Calculated properties

Calculations on a shorted metal/ferroelectric/metal capacitor with a tetragonal PbTiO₃ (001) film (space group P4mm) between a SrO-ended SrRuO₃(001) bottom contact and an Ag(001) top contact (17 cation planes, TiO₂-terminated, cubic perovskite SrRuO₃ and fcc Ag electrodes strained to the film, abrupt single-domain model, P down, away from the top interface) with LDA on r2SCAN+rVV10 geometries (remark: not checked against measurements; the top electrode is strained by up to 5.0%; sensitive to the k-mesh; carriers spilled into the film in r2SCAN+rVV10, so barriers and fields reflect a pinned band edge, not the interface) yield an out-of-plane electric field in the film (negative if it opposes the polarization) of -3.3 MV/cm. With r2SCAN, we obtain for an O atom (bonded to 2 In and 1 Ga at 1.93 to 2.08 Å) in a-InGaZnO (In:Ga:Zn = 2:3:1) (defect-free quenched configuration #8) (remark: such values missed their lab check; a learned potential made the glass) a quadrupole coupling C_Q of ¹⁷O of -4.97 MHz and a field-gradient asymmetry η of 0.82. With rev-vdW-DF2, we obtain for RhH(CO)4 adsorbed on Rh(111) precovered with 6.0 CO per nm² (1.01 nm² cell) (remark: this method missed its lab check on clean surfaces; a ligand is bound by another atom than usual; an adsorbed state may be short-lived; it may split as it lands; a bond is so stretched that an adsorbate may be little more than its pieces; it binds differently on the clean surface) a change in adsorption energy from the clean surface (positive if weaker) of 0.54 eV. Calculations on I transfer to the surface, SiI₃OC(CH₃)(CHC(CH₃)(O))* → SiI₂OC(CH₃)(CHC(CH₃)(O))* + I*, on Co/Si-terminated CoSi₂(110) with harmonic transition-state theory on optB88-vdW//rev-vdW-DF2 (remark: the same calculation in rev-vdW-DF2 missed its lab check on barriers; a lower, chelated state may have been missed; the saddle has no imaginary mode on a rigid slab) yield a log10 of the forward rate constant in s⁻¹ (200 °C) of 10.8, a log10 of the forward rate constant in s⁻¹ (300 °C) of 11.1 and a log10 of the forward rate constant in s⁻¹ (400 °C) of 11.4. With ωB97M-V/SMD//B3LYP-D4, we obtain for Zr–N bond scission in Zr(OH)₃-NHZr(OH)₃ (oxidized Zr nitride surface cluster) by aqueous H₂O₂ with retention of the O–O bond (microsolvated by 3 extra waters, 1 mol/L etchant, metal binds the entering ligand first) (remark: this method missed its lab check; the metal has fewer neighbors than in many solids, so may react far more easily than its film; the metal may hold too few waters; ωB97M-V's barriers on metals are below measured ones; forms with a further bridge, which can be much lower, were left out) a gas-phase electronic part of the Gibbs energy barrier at 25 °C of 64.5 kJ/mol, a continuum solvation part of the Gibbs energy barrier at 25 °C of -2.7 kJ/mol, a zero-point part of the Gibbs energy barrier at 25 °C of -5.1 kJ/mol, a thermal enthalpy part of the Gibbs energy barrier at 25 °C of -1.9 kJ/mol and an entropic (-TΔS) part of the Gibbs energy barrier at 25 °C of 3.8 kJ/mol. With PW6B95-D3(BJ)//ωB97X-D3(BJ), we obtain for the pre-reactive complex for gas-phase ligand exchange between Rh(CH₃)F₅ and Al(CH₃)₃ to form Rh(CH₃)₂F₄ and Al(CH₃)₂F (quartet state) (remark: not checked against measurements; a species has a lower, rearranged form; a species is a high-lying quartet, not what would really form) an enthalpy at 298 K relative to the separated reactants of -391.6 kJ/mol. Calculations on the band of the antisymmetric C-F stretch of CF bonded to C and two F (the lower in wavenumber of 2 such; one mode per cell) at the reacting site after the step OH* + CF3COOH → O2CCF3* + H2O on hydroxylated monoclinic HfO2(-111), with 2.3 terminal OH and 2.3 bridging OH per nm² (1.3 nm² cell) with rev-vdW-DF2 (remark: the product may have lower forms) yield a mean length of the stretching bonds of 1.360 Å. With r2SCAN, we obtain for an H atom (neighbours Zn at 1.68 Å (which has 3 O), In at 2.04 Å (5 O); nearest O at 2.72 and 2.87 Å) at an O vacancy holding one H (charge 0; as H on metal; the missing O was bonded to 2 In and 1 Zn; nearest metals Zn at 1.9 Å, In at 2.1 Å, In at 2.9 Å, In at 3.2 Å and In at 3.4 Å) in amorphous In-Zn oxide (In:Zn = 1:1) (remark: a learned potential made the glass; it may ionize in a larger cell; this form is never the stable one in HSE06) a net s spin on the atom (in its PAW sphere) of 0.014 electrons.